Calculated properties

We ran RPBE//rev-vdW-DF2 on *CH3CH2I → *CH2CH2I + *H on CH3*-precovered Ru(0001), 5.9 CH3* nm⁻² (slab cell with a surface area of 1.02 nm²) (remark: any barrier to entering the layer is left out; the saddle is mainly another motion than the bond's breaking; further bonds break past the saddle; the top lies below the separated reactants or products) and found that its transition-state energy relative to the gas-phase reactant is 0.32 eV. We ran r²SCAN+rVV10//rev-vdW-DF2 on the reaction [CH3][N]1[SiH]2[N]([CH3])[C]12[CH3]* → cyclo[C(CH3)(NCH3)N(CH3)SiH]* on Ir(111) (remark: the same calculation in rev-vdW-DF2 missed its lab check; it probably has a faster way to split; further bonds break past the saddle; the top lies below the separated reactants or products) and found that its transition-state energy relative to the gas-phase reactant is -4.26 eV. We ran rev-vdW-DF2 on *MoO2Cl2 → *MoOCl2 + *O on NH*-precovered Mo(110), 7.1 NH* nm⁻² (slab cell with a surface area of 1.12 nm²) (remark: this method missed its lab check on clean surfaces' barriers; the layer has a lower arrangement that the search missed; the layer rearranges into a higher form than its reference, and a lower one may exist; the search may have missed a lower arrangement of the layer) and found that its transition-state energy relative to the gas-phase reactant is -3.96 eV and its transition-state destabilization relative to the clean surface, both energies referenced to the gas (positive = less stable) is 0.74 eV. We ran r²SCAN+rVV10//rev-vdW-DF2 on the reaction HCOOH* → CHOH* + O* on Rh(211) precovered with 1.7 hfac per nm² (1.78 nm² cell, hfac: hexafluoroacetylacetonate) (remark: the same calculation in rev-vdW-DF2 missed its lab check on clean surfaces' barriers; the search may have missed a lower arrangement of the layer; any barrier to entering the layer is left out; the slab's lower magnetic state isn't used) and found that its transition-state energy relative to the gas-phase reactant is -0.17 eV. We ran RPBE//rev-vdW-DF2 on dissociation of adsorbed Si2H6 into 2 adsorbed SiH3 on the Si-terminated CoSi2(111) surface and found that its transition-state energy relative to the gas-phase reactant is 1.17 eV. We ran rev-vdW-DF2 on SiI4(ads) → SiI3(ads) + I(ads) on Si-terminated tetragonal MoSi2(112) (remark: this method missed its lab check; the saddle is mainly another motion than the bond's breaking) and found that its transition-state energy relative to the gas-phase reactant is -1.41 eV. We ran RPBE//rev-vdW-DF2 on the reaction Cu(hfac)2* → Cu(hfac)* + hfac* on Cu(111) (hfac: hexafluoroacetylacetonate) and found that its transition-state energy relative to the gas-phase reactant is 0.47 eV. We ran r²SCAN+rVV10//rev-vdW-DF2 on I abstraction from SiI3N(C(CH3)(NCH3))(CH3)* by the Si-terminated NiSi2(111) surface to give SiI2N(C(CH3)(NCH3))(CH3)* and I* (remark: the same calculation in rev-vdW-DF2 missed its lab check) and found that its transition-state energy relative to the gas-phase reactant is -0.67 eV. When the reaction HCl* → Cl* + H* on Al-terminated θ-CuAl2(001) precovered with 5.5 Cl per nm² (slab cell with a surface area of 1.46 nm²) is calculated with r²SCAN+rVV10//rev-vdW-DF2 (remark: the same calculation in rev-vdW-DF2 missed its lab check on clean surfaces' barriers; any barrier to entering the layer is left out), the transition-state energy relative to the gas-phase reactant is 0.19 eV. We ran optB88-vdW//rev-vdW-DF2 on the surface reaction SiI3OC(CH3)(CHC(CH3)(O))(ads) → SiI2OC(CH3)(CHC(CH3)(O))(ads) + I(ads) on IrSi(011) with Si termination (b < a < c setting) (remark: the same calculation in rev-vdW-DF2 missed its lab check; the barrier may be too low, as DFT didn't follow the whole path) and found that its transition-state energy relative to the gas-phase reactant is -2.34 eV. When the acetylacetonate detachment step on Al–Rh-terminated RhAl(110) (Al(CH3CH(CH2)CH3)2(acac)* → Al(CH3CH(CH2)CH3)2* + acac*) (acac: acetylacetonate) is calculated with RPBE//rev-vdW-DF2 (remark: the barrier may be too low, as DFT didn't follow the whole path; DFT didn't follow the whole path), the transition-state energy relative to the gas-phase reactant is 1.46 eV. We ran rev-vdW-DF2 on the reaction cyclo[CH(SiH3)CHCHCHCH]* → (Cp)* + SiH3* on Sc/Si-terminated ScSi(010) (axes c < a < b) (remark: this method missed its lab check) and found that its transition-state energy relative to the gas-phase reactant is -1.78 eV. When the reaction Al(iPr-amd)(C2H5)2* → Al(iPr-amd)(C2H5)* + C2H5* on Al/Co-terminated CoAl(110) (iPr-amd: N,N'-diisopropylacetamidinate) is calculated with RPBE//rev-vdW-DF2 (remark: the saddle has no imaginary mode on a rigid slab), the transition-state energy relative to the gas-phase reactant is 1.71 eV. When the reaction C2H6* → C2H5* + H* on Co/Si-terminated CoSi(100) is calculated with RPBE//rev-vdW-DF2, the transition-state energy relative to the gas-phase reactant is 0.99 eV. We ran RPBE//rev-vdW-DF2 on surface decomposition of SiF3I* to SiF3* + I* on the Si termination of TaSi2(10-12) and found that its transition-state energy relative to the gas-phase reactant is 0.69 eV. We ran r²SCAN+rVV10//rev-vdW-DF2 on the reaction SiCl3N(C(CH3)(NCH3))(CH3)* → SiCl2N(C(CH3)(NCH3))(CH3)* + Cl* on Ru/Si-terminated CsCl-type RuSi(110) (remark: the same calculation in rev-vdW-DF2 missed its lab check) and found that its transition-state energy relative to the gas-phase reactant is 0.00 eV. When HCN(a) → CN(a) + H(a) on HfN(100)-Hf/N is calculated with optB88-vdW//rev-vdW-DF2 (remark: the same calculation in rev-vdW-DF2 missed its lab check), the transition-state energy relative to the gas-phase reactant is -1.07 eV. We ran rev-vdW-DF2 on the surface reaction Al(C2H5)2I_ads → Al(C2H5)I_ads + C2H5_ads at the Al/Sc-terminated (111) surface of Al3Sc (remark: this method missed its lab check) and found that its transition-state energy relative to the gas-phase reactant is -1.31 eV. When the reaction CO* → C* + O* on Al/Ni-terminated NiAl(110) precovered with 8.5 CO per nm² (slab cell with a surface area of 0.94 nm²) is calculated with RPBE//rev-vdW-DF2 (remark: the barrier may be too high, as the path starts above the reactants' lowest state; the saddle has no imaginary mode on a rigid slab; the surface itself rearranges; the saddle is mainly another motion than the bond's breaking), the transition-state energy relative to the gas-phase reactant is 2.36 eV and the transition-state destabilization relative to the clean surface, both energies referenced to the gas (positive = less stable) is 1.24 eV. We ran r²SCAN+rVV10//rev-vdW-DF2 on the reaction AlH(CH3)F* → AlHF* + CH3* on Al/Ir-terminated IrAl(110) (remark: the same calculation in rev-vdW-DF2 missed its lab check) and found that its transition-state energy relative to the gas-phase reactant is -2.70 eV. When *CH3CH2CH3 → *CH3CHCH3 + *H on C54-TiSi2(111) (Si-terminated) is calculated with RPBE//rev-vdW-DF2, the transition-state energy relative to the gas-phase reactant is 1.99 eV.